ZnCu₆ (R3̄, #148) by r²SCAN+D3(BJ) -> density of states within about 0.2 eV of the Fermi energy 0.259 states/eV per atom
GeTe (P2₁2₁2₁, #19), nanosheet, layer number N = 1 by r²SCAN+rVV10 -> CBM depth below vacuum 3.59 eV [measured: GeTe (R3m): electron affinity = 4.2 eV (2e+20 carriers per cm³, from Al-Al2O3-GeTe junction, tunnelling)]
Sc4IrBi2 (I4/mcm), (100) surface, 11.0 Å film by HSE12 -> density of states within about 0.2 eV of the Fermi energy 0.307 states/eV per atom
IrCo₂Mo₂Si₄ (Cm, #8) by LDA -> calculated VBM–CBM gap 0.00 eV
In4Al3N7 (Imm2) by BEEF-vdW -> calculated VBM–CBM gap 0.83 eV
Sn₂Pb₃MgTe₆ (P1̄, #2), point defect V_{Te}⁰ (next to 2 Mg, 3 Pb and 1 Sn), vs. pure elements, 36 atoms/cell by r2SCAN -> formation energy 2.27 eV
MoYN₃(010) surface (P2₁/m, #11), 7.3 Å thick film by HSE06 -> calculated smallest valence-to-conduction band gap at the same k-point 2.376 eV
MoTiNb₂C₄(100) surface (I4̄m2, #119), 11.0 Å thick film by r²SCAN+D3(BJ)-ATM -> specific surface energy 1.73 J m-2
GaBiO₃(112̄0) surface (R3̄, #148), 7.8 Å thick film by HISS -> IP 7.51 eV
FeLaBaO₄ (I4mm, #107), point defect Ba_{La}⁰, simulation box of 35 atoms by r2SCAN -> density of states within about 0.4 eV of the Fermi energy 0.102 states/eV per atom, spin polarisation of the electronic states near the Fermi level 5.13 %, total spin moment per cell 23.71 μB, largest on-site spin moment 3.867 μB
Na₂KPO₃S (Cm, #8), point defect V_{O}⁰ (site 2 of 2), vs. pure elements, 32 atoms/cell by HSE06 -> formation energy 4.75 eV
Ba7GaBi2O2 (I4/mmm), (001) surface, 14.4 Å film by AM05 -> density of states within about 0.2 eV of the Fermi energy 0.596 states/eV per atom
AgAuPd₆ (P4/mmm, #123), point defect Cu_{Pd} (next to 4 Ag and 8 Pd), substitution level 1/24 by r2SCAN -> energy of substitution -0.08 eV
ordered Sc₀.₅In₀.₅N(010) surface (Pmc2₁, #26), 18.3 Å thick film by LAK -> CBM depth below vacuum 3.73 eV
Sn₅Ge₃Si₄ (P3m1, #156), point defect V_{Si}⁰ (site 1 of 4), simulation box of 36 atoms by r2SCAN -> maximum displacement of a host atom from its unrelaxed position 2.278 angstrom
MgNb2Ir3 (P4/mmm), (110) surface, 8.2 Å film by optB88-vdW -> calculated VBM–CBM gap 0.00 eV
Ni₄Ti₃ (R3̄, #148), point defect Bi_{Ti}, substitution level 1/12 by r²SCAN+SOC (remark: doubtful: the cells may differ in a second way, such as a distortion that only some of them made, so their differences needn't come from the stated change) -> density of states within about 0.4 eV of the Fermi energy 0.670 states/eV per atom
PdSeO₃, nanosheet by r2SCAN -> lattice parameter along the a axis 6.584 angstrom, lattice constant b 7.146 angstrom, vertical distance between the top and bottom atoms 4.380 angstrom
NbSn2S6 (P-31m), sheet, 1 layer by HSE06+D3(BJ) (remark: doubtful: it includes the strain energy of another functional's geometry) -> ΔH_f -0.61 eV per atom
Zn₂Ag₃Mg₃ (Immm, #71) by HSE06 -> density of states within about 0.2 eV of the Fermi energy 0.191 states/eV per atom
RhAu4 (I4/m), (110) surface, 13.5 Å film by PBEsol -> density of states within about 0.2 eV of the Fermi energy 0.902 states/eV per atom
CrV₅ (Cmmm, #65), point defect Mn_{V} (site 2 of 3), 20% Mn doping by M11-L -> density of states within about 0.4 eV of the Fermi energy 0.991 states/eV per atom
Pd₂Pt₂Sr₂P₃ (I4̄m2, #119) by PET-MAD-S 1.6 (machine-learned potential) -> average volume per atom 19.0 Å³ per atom
IrSb2 (P21/c), (010) surface, 6.6 Å film by r2SCAN -> specific surface energy 1.11 J m-2
SnAg₅, (010)-cut slab, slab thickness ca. 9 Å, Miller indices {110} in the underlying cubic lattice, Cu substitution at the outermost Ag positions by HSE06 -> calculated VBM–CBM gap 0.00 eV
Zr2Ta3Ge4 (P21/c), (010) surface, 6.9 Å film by BEEF-vdW (remark: doubtful: it includes the strain energy of another functional's geometry) -> specific surface energy 2.16 J m-2
GeO (Imm2, #44), nanosheet, layer number N = 1 by rVV10 -> cleaving energy 0.17 J m-2
ScZrTi2P2 (I4mm), (100) surface, 3.7 Å film by MACE-MPA-0 (machine-learned potential) -> specific surface energy 1.70 J m-2
ordered GaTe₀.₅Se₀.₂₅S₀.₂₅, point defect V_{Ga}⁰ (site 7 of 8) in a sheet, simulation box of 32 atoms by PBEsol+D3(BJ) (remark: doubtful) -> E_vac − E_F 5.49 eV
FeCuSb (R3̄m, #166), point defect Pd_{Cu} (6-fold site), substitution level 1/8 by PBEsol -> energy of substitution 0.01 eV
Sr2Hf3S8 (C2/m), F substituting for S (site 1 of 3), 1 in 16 by PBEsol -> energy of substitution -1.32 eV
ScAcO₃ (R3̄c, #167), point defect V_{O}⁰, simulation box of 40 atoms by HSE06 -> calculated largest energy gap near the Fermi level 3.158 eV, calculated highest occupied to lowest unoccupied eigenvalue gap 2.102 eV